cubic ScN(100)/orthorhombic AlGaN₂(010) [wurtzite (10-10)] stack; r2SCAN+rVV10 with HSE06 band edges; valence-band edge of ScN above that of AlGaN₂: 1.78 eV; conduction-band edge of ScN above that of AlGaN₂: -1.68 eV